| Compound | Space group | Theory | Remark | Mixing energy relative to Ca2GeO4 and Pb2GeO4 in the Fddd structure [meV per atom] |
|---|---|---|---|---|
| Ca3PbGe2O8 | C2 | DFT (PBEsol) | doubtful: the cell and its end members may not have kept one structure | 7.283 |
| CaPbGeO4 | Fdd2 | PBEsol0 | doubtful: the cell and its end members may not have kept one structure | -1.139 |